Calculations on Mn at the (11-24)[1-100] symmetric tilt grain boundary in hcp Ru (1.55 solute atoms per nm²) with r²SCAN (remark: this method missed its lab check; the functionals disagree on the sign) yield a ΔE_seg of the lowest-energy segregation site vs. the most stable bulk Ru site (negative = favourable) of -0.40 eV.